DFT results

MgCdAs4 (F222) | r2SCAN-L | energy of mixing from CdAs2 and MgAs2 in the I4122 structure 3.398 meV/atom